Simulation summary

NaPdPtZn3 in C222_1 was studied in DFT (r2SCAN), where its computed energy gap equals 0.00 eV.
Mn11O48Si16Zr in C222 was studied in r2SCAN+U+rVV10 (remark: the magnetic order is undecided), where its net magnetization equals 0.64 Bohr magnetons per atom.
Within DFT (r2SCAN), Pa2VN3 in Immm is found to have a net magnetization of 0.00 Bohr magnetons per atom.
α-TiNBr in Pmmn was studied in rev-vdW-DF2, where its computed difference between the minimum direct gap and the fundamental band gap of the freestanding monolayer equals 0.00 eV, its isolated-layer ionization energy IE (work function if metallic) equals 6.43 eV, its work function difference ΔΦ between the two faces of a free-standing layer equals 0.00 eV, its computed band gap increase from bulk to freestanding monolayer equals 0.00 eV and its areal magnetization of an isolated monolayer equals 0 μB per nm².
In the lab, AlFe (Pm-3m) shows a density of 5.56 g/cm³. Within DFT (r2SCAN), AlFe in P4/mmm is found to have a volumetric mass density of 5.45 g/cc, a cohesive energy of the solid of 4.33 eV/atom and a density of states at the Fermi level of 0.50 per eV per atom.
Te2Th in P-3m1 was studied in r2SCAN+rVV10, where its mean atomic volume equals 40.0 Å^3/atom.
H4NaO8Si2Tl in P1 was studied in r2SCAN+rVV10, where its volumetric mass density equals 4.65 g/cc, its E_hull (compound itself excluded from the hull) equals 68 meV/atom and its cohesive energy of the solid equals 4.65 eV/atom.
Within DFT (r2SCAN), CoGe2Rh in Pmn2_1 is found to have a ΔH_f of -0.29 eV/atom.
Within r2SCAN+rVV10, Cu4KSi2 in R-3m is found to have a net magnetization of 0.00 Bohr magnetons per atom.
Within DFT (r2SCAN), Li2NiN in P6/mmm is found to have a spin polarization ratio at the Fermi energy (absolute value) of 4 %.
Within PBEsol+DMFT at 300 K, BeMnF4 in I41/amd (double counting: following, kelvin: 300) is found to have a magnetic-ion PDOS normalized to the total DOS at the poorer DMFT gap edge (0 when the gap is absent or determined by a wide band) of 0.0 %.
D022 Ni3Ta was studied in DFT (r2SCAN), where its shear modulus equals 104 GPa and its modulus of elasticity in tension equals 274 GPa.
Within DFT (r2SCAN), LiCrVF6 in R3 is found to have a mean atomic volume of 11.4 Å^3/atom.
Al2EuGa2 in I4/mmm was studied in DFT (r2SCAN), where its volumetric mass density equals 5.75 g/cc, its cohesive energy of the solid equals 3.50 eV/atom and its density of states at the Fermi level equals 0.29 per eV per atom.
AlRhTe in P-3m1 (spin-paired calculation) was studied in r2SCAN+rVV10, where its ΔH_f equals -0.51 eV/atom.
Within hybrid DFT (HSE06), Cl6Cs2ISb in Fm-3m is found to have a computed smallest direct band-gap energy E_g,dir of 0.92 eV.